When IrPd₃ in Pm-3m is calculated with PET-OMat-S (machine-learned potential), the E_form is 0.1 eV atom⁻¹.
When Sr₂HfTiO₆ in I4/m is calculated with MACE-MPA-0+D3(BJ) (machine-learned potential), the E_form is -3.5 eV atom⁻¹.
When Na₂TaNbO₆ in R3 is calculated with DFT (PBE) (remark: doubtful: it includes the strain energy of another functional's geometry), the E_form is -2.6 eV atom⁻¹.
We ran PET-OMAD-S (machine-learned potential) on WMo₂ in P-3m1 and found that its E_form is 0.0 eV atom⁻¹.